First-principles data

* oxygen vacancy (V_O) in the vicinity of the Al2O3/Al0.25Ga0.75N(0001) interface, interface 2, Al0.25Ga0.75N (000-1) (N face)/amorphous Al2O3, d = 1.1 Å into the Al2O3, site bonded to 3 Al atoms: DFT-HSE06 (remark: one site in one model; one charge is only metastable; the glass itself may hold the carrier; the defect moves or rebonds away from this site; this method missed its lab check) Franck–Condon (vertical) charge transition level, -1 → 0, above the Al0.25Ga0.75N valence band edge 3.26 eV, structural relaxation energy after vertical charging, q = -1 to q = 0 0.73 eV, ΔQ = (Σ mi ΔR_i²)^½ between charge states 0 and -1 2.5 amu^½ Å
* N DB with two Si back bonds near the Si3N4/Al0.25Ga0.75N interfaces on the polar faces, 3.4 Å inside the a-Si3N4 layer, measured from interface 2 with the N-face (000-1) of Al0.25Ga0.75N: DFT-HSE06 (remark: one site in one model; this method missed its lab check) Franck–Condon (vertical) charge transition level, 0 → -1, above the Al0.25Ga0.75N valence band edge 2.88 eV, structural relaxation energy after vertical charging, q = 0 to q = -1 0.92 eV, Franck–Condon (vertical) charge transition level, -1 → 0, above the Al0.25Ga0.75N valence band edge 1.16 eV, structural relaxation energy after vertical charging, q = -1 to q = 0 0.80 eV, ΔQ = (Σ mi ΔR_i²)^½ between charge states 0 and -1 1.5 amu^½ Å